DFT results

With PBEsol+D3, we obtain for InSbSe2Te (#160) (remark: without LO-TO splitting) a highest-frequency Γ mode without LO–TO splitting of 192 cm^-1.
Calculations on InBN2 (#156) with DFT (PBEsol) (remark: without LO-TO splitting) yield a highest-frequency Γ mode without LO–TO splitting of 1239 cm^-1.
With SevenNet-l3i5 (machine-learned potential), we obtain for Cs2LiGaBr6 (#123) (remark: without LO-TO splitting) a highest-frequency Γ mode without LO–TO splitting of 271 cm^-1.
Calculations on YAl3B2N6 (#156) with PET-MAD-S 1.6 (machine-learned potential) (remark: without LO-TO splitting) yield a highest-frequency Γ mode without LO–TO splitting of 1171 cm^-1.